First-principles data

## monoclinic Ba2SrRhO6 (C2/m)
r²SCAN results
mean on site force constant (Ba): 73 N/m
mean on site force constant (Sr): 167 N/m
mean on site force constant (Rh): 592 N/m
mean on site force constant (O): 152 N/m

## tetragonal ZnIn2SnSb4 (I-42m)
HSE06 + spin-orbit coupling results
undoped conductivity over relaxation time (300 K): 0.012 ×10¹⁸ per Ω m s
undoped conductivity over relaxation time (600 K): 0.21 ×10¹⁸ per Ω m s
undoped conductivity over relaxation time (900 K): 0.72 ×10¹⁸ per Ω m s

## triclinic ZnGa2Te2S2 (P1)
r2SCAN + spin-orbit coupling results
undoped carriers of each sign (900 K): 8.4e+14 per cm³

## SrNi2Si (Pmmn)
r²SCAN results
mean on site force constant (Sr): 60 N/m
mean on site force constant (Ni): 146 N/m
mean on site force constant (Si): 158 N/m

## Dy2HfS5 (Pnma), at 600 K
r²SCAN results
median free path (heat carriers): 20 nm
median speed (heat carriers): 2.4 km/s
median lifetime (heat carriers): 7.9 ps

## tetragonal Zr3Ni4Sb2As2 (I-42m), evaluated at temperature T = 600 K
r²SCAN results
frequency below which heat is carried (50%): 62 cm-1
frequency below which heat is carried (90%): 157 cm-1

## monoclinic MgHg2Te3 (Cc), evaluated at temperature T = 300 K
r2SCAN+rVV10 results
frequency below which heat is carried in 100 nm grains (50%): 21 cm-1
frequency below which heat is carried in 100 nm grains (90%): 68 cm-1

## monoclinic Sr3Sc2Bi4 (C2/m), hole transport
HSE06 + spin-orbit coupling results
highest power factor over relaxation time (300 K): 4.7 ×10¹⁰ W/(m K² s)
highest power factor over relaxation time (600 K): 10 ×10¹⁰ W/(m K² s)
highest power factor over relaxation time (900 K): 15 ×10¹⁰ W/(m K² s)

## monoclinic GdWO4Cl (C2/m)
r²SCAN results
mean on site force constant (Gd): 182 N/m
mean on site force constant (W): 1063 N/m
mean on site force constant (O): 277 N/m
mean on site force constant (Cl): 64 N/m

## double perovskite La2MgPtO6
r²SCAN results
rms displacement along one axis at 298 K (La): 0.073 Å
rms displacement along one axis at 298 K (Mg): 0.070 Å
rms displacement along one axis at 298 K (Pt): 0.052 Å
rms displacement along one axis at 298 K (O): 0.084 Å

## monoclinic SiSe2 (P2_1/c), evaluated at temperature T = 300 K
r2SCAN+rVV10 results
lattice thermal conductivity within one 100 nm grain (a): 0.51 W/(m K)
lattice thermal conductivity within one 100 nm grain (b): 1.1 W/(m K)
lattice thermal conductivity within one 100 nm grain (c): 1.3 W/(m K)

## EuBi2S4 (Pnma)
r²SCAN results
vibrational free energy (50 K): 25 meV/atom
vibrational free energy (100 K): 19 meV/atom
vibrational free energy (200 K): -6 meV/atom
vibrational free energy (298 K): -42 meV/atom
vibrational free energy (600 K): -196 meV/atom
vibrational free energy (1000 K): -460 meV/atom

## cubic HfOSe (P2_13), free carriers (electrons)
HSE06 + spin-orbit coupling results
Seebeck coefficient at 900 K (doping 1e+18 per cm³): -756 μV/K
Seebeck coefficient at 900 K (doping 1e+19 per cm³): -558 μV/K
Seebeck coefficient at 900 K (doping 1e+20 per cm³): -361 μV/K
Seebeck coefficient at 900 K (doping 1e+21 per cm³): -172 μV/K

## orthorhombic YCrS3 (Pnma), evaluated at temperature T = 600 K
r²SCAN results
median free path (heat carriers): 6.3 nm
median speed (heat carriers): 2.6 km/s
median lifetime (heat carriers): 2.3 ps

## N-phase NaNbO3
r²SCAN results
remark: signs depend on the cell's orientation
piezoelectric stress coefficient (e15): 4.24 C/m²
piezoelectric stress coefficient (e22): 2.75 C/m²
piezoelectric stress coefficient (e31): 0.82 C/m²
piezoelectric stress coefficient (e33): 3.01 C/m²

## rutile GeO2 (P42/mnm)
r²SCAN results
mean phonon frequency (Ge): 289 cm-1
mean phonon frequency (O): 538 cm-1